DFT results

Q: What does r2SCAN+rVV10 give for (Ga, Ta):ZrO2, antipolar orthorhombic Pbca, Ga/(all cations) = 12.5%, Ta/(all cations) = 12.5% (stress-free, one quasi-random Zr24Ga4Ta4O64 cell)?
A: The volume per cation is 32.62 Å^3.

Q: What does r2SCAN+rVV10 give for wurtzite-structure Al0.67Sc0.33N with 16.7% of its cation sites occupied by In (stress-free, one quasi-random Al24Sc16In8N48 cell)?
A: The volume per cation is 24.61 Å^3, the c/a axial ratio is 1.544 and the average internal structural parameter u is 0.3924.

Q: What does r2SCAN+rVV10 give for wurtzite GaN with Sc on 50% of the cation sites, with the dopants filling whole columns along c (stress-free, Ga24Sc24N48 cell, uniform polarization reversal through the layered hexagonal structure)?
A: The average volume per cation in the transition-state structure is 24.17 Å^3, the c/a ratio at the transition state is 1.281 and the theoretical band gap (at the transition state) is 1.8 eV.

Task: estimate the r2SCAN+rVV10 result for ZrO2 with the monoclinic P21/c structure, La acceptors on 12.5% of the cation sublattice, O-site vacancies (3.12%) providing charge compensation (clamped to the polar phase's (001) plane at 0% biaxial strain, in its own lowest orientation, one quasi-random Zr28La4O62 cell).
Answer: volume per cation 36.10 Å^3 and average biaxial film stress σf (compressive negative) -2.1 GPa

Q: What does r2SCAN+rVV10 give for Ce-substituted Pca2₁ Hf0.5Zr0.5O2, 6.25% of cation sites ((111) film at +3% biaxial strain, one quasi-random Hf15Zr15Ce2O64 cell)?
A: The volume per cation is 35.19 Å^3, the average anion off-centring along the polar direction, relative to the fluorite sites is 0.240 angstrom and the average biaxial film stress σf (compressive negative) is 8.8 GPa.

Task: estimate the r2SCAN+rVV10 result for ZrO2 with the monoclinic P21/c structure, Gd acceptors on 12.5% of the cation sublattice, O-site vacancies (3.12%) providing charge compensation (clamped to the polar phase's (001) plane at 0% biaxial strain, in its own lowest orientation, one quasi-random Zr28Gd4O62 cell).
Answer: volume per cation 35.66 Å^3 and average biaxial film stress σf (compressive negative) -0.8 GPa

Task: estimate the r2SCAN+rVV10 result for polar orthorhombic (Pca21) ZrO2 with Al on 12.5% of the cation sites and Ta on 12.5% of the cation sites (stress-free, one quasi-random Zr24Al4Ta4O64 cell, lowest unconstrained path found for polarization reversal in 32 formula units).
Answer: average volume per cation in the transition-state structure 33.61 Å^3 and theoretical band gap (at the transition state) 4.3 eV

Q: What does r2SCAN+rVV10 give for layered hexagonal phase of GaN with hafnium on 6.25% of the cation sites and a compensating cation-vacancy concentration of 2.08% of those sites, constrained to stay flat (stress-free, one quasi-random Ga44Hf3N48 cell)?
A: The volume per cation is 22.60 Å^3 and the c/a axial ratio is 1.424.

Q: What does r2SCAN+rVV10 give for Ti-substituted Pca2₁ HfO2, 6.25% of cation sites ((111) film at 0% biaxial strain, one quasi-random Hf30Ti2O64 cell, uniform polarization reversal with oxygen crossing the cation planes, through Pbcm)?
A: The average volume per cation in the transition-state structure is 32.25 Å^3 and the theoretical band gap (at the transition state) is 3.5 eV.

Task: estimate the r2SCAN+rVV10 result for wurtzite-structure ZnO with 16.7% of its cation sites occupied by Mg ((0001) film at -3% biaxial strain, one quasi-random Zn40Mg8O48 cell, lowest unconstrained path found for polarization reversal in 48 formula units).
Answer: average volume per cation in the transition-state structure 23.30 Å^3, c/a ratio at the transition state 1.747 and theoretical band gap (at the transition state) 1.5 eV

Q: What does r2SCAN+rVV10 give for polar orthorhombic (Pca21) ZrO2 with Ti on 6.25% of the cation sites ((001) film at +2% biaxial strain, one quasi-random Zr30Ti2O64 cell, uniform polarization reversal with the polar and spacer layers swapping roles)?
A: The average volume per cation in the transition-state structure is 34.77 Å^3 and the theoretical band gap (at the transition state) is 3.5 eV.

Task: estimate the r2SCAN+rVV10 result for wurtzite-structure AlN with 33.3% of its cation sites occupied by In ((0001) film at -1% biaxial strain, one quasi-random Al32In16N48 cell).
Answer: volume per cation 23.45 Å^3, c/a axial ratio 1.638, average internal structural parameter u 0.3767 and average biaxial film stress σf (compressive negative) -4.0 GPa